Computed values

α-quartz SiO2 (P3221), Hf on Si's site next to interstitial Na, charge 0, spin 1/2, about C1 symmetry, nucleus: Si with 4 O at 1.58 to 1.64 Å, 3.52 Å from the atom with the most spin
functional: PBEsol on HSE06 geometries
remark: this charge is never the stable one
local spin population from Voronoi analysis: 0.006 electrons

monoclinic ZrO2 (P21/c), substitutional Ta on the Zr site complexed with substitutional Ca on the Zr site, charge -2, spin 1/2, about C1 symmetry, nucleus: Zr with 7 O at 1.98 to 2.34 Å, 3.9 Å from the atom with the most spin
functional: HSE06
local spin population from Voronoi analysis: 0.033 electrons
atomic s spin population ρs (PAW sphere): 0.002 electrons
Nd↑ − Nd↓ in the atom's PAW sphere: 0.026 electrons

HfO2 (Pca21), Mg on Hf's site next to Ta on Hf's site, charge -2, spin 1/2, about C1 symmetry, nucleus: Ta with 7 O at 1.94 to 2.40 Å, part of the defect and with the most spin
functional: r²SCAN on HSE06 geometries
remark: the electron may be partly the host's own
local spin population from Voronoi analysis: 0.677 electrons

h-BN (P63/mmc), Si on B's site next to a vacancy of B, at the measured lattice, charge -3, spin 1/2, about C1 symmetry, nucleus: N with 2 B at 1.41 to 1.45 Å and 1 Si at 1.71 Å, 1.71 Å from the atom with the most spin
functional: r²SCAN on HSE06 geometries
local spin population from Voronoi analysis: 0.031 electrons